DFT results

| Compound | Symmetry | System | Theory | Result | observed |
|---|---|---|---|---|---|
| thallium magnesium chloride | Pnma, No. 62 | - | r2SCAN+rVV10 | mean atomic volume 25.0 Å3/atom | - |
| Cd2SnF6 | P-31m, No. 162 | - | r2SCAN+rVV10 | effective mass of electrons 0.65 m_e | - |
| zinc hexafluorostannate | R-3, No. 148 | - | rev-vdW-DF2 | magnetic moment per atom 0.00 μB/atom | - |
| Tl8Si3Te3Se7 | P1, No. 1 | - | r2SCAN+rVV10 | E_f -0.41 eV per atom | - |
| KIO3 | P213 | - | r2SCAN+rVV10 | density 3.73 g/cm3; energy above the convex hull of competing phases 27 meV atom⁻¹; crystal binding energy relative to isolated atoms 3.21 eV per atom | KIO3 (monoclinic): density 3.89 g/cm³ (298 K) |
| YPd2Bi | Fm-3m | (110) surface | r2SCAN+rVV10 | surface energy γ 1.13 J m⁻² | - |
| Tb2ThNi2 | P4/mbm, No. 127 | - | r²SCAN | E_f -0.30 eV per atom | - |
| PbInF7 | P21 | - | HSE06 | calculated bandgap 3.37 eV | - |
| chromium(III) impurity in Cs2NaGaF6 at a pressure of 7 gigapascals | - | - | embedded-cluster CASCI(3,5) on r2SCAN orbitals | ²E energy 1.950 eV; ⁴T_2 absorption energy 1.838 eV; emission photon energy 1.503 eV | - |
| SrCaHg2O4 | R-3m | - | LDA | magnetic moment per atom 0.00 μB/atom | - |
| Ti2W2C3 | C2/m, No. 12 | - | r²SCAN | magnetic moment per atom 0.00 μB/atom | - |
| (001)-oriented K3W2Co4As6 surface | I-4m2, No. 119 | - | r²SCAN | work function φ 1.25 eV | - |